Cl* on Rh(211) with 7.5 pre-adsorbed O* per nm² (1.07 nm² of surface per periodic cell) was studied in rev-vdW-DF2, where its closest Cl(ads)–Rh(surf) contact equals 2.35 angstrom.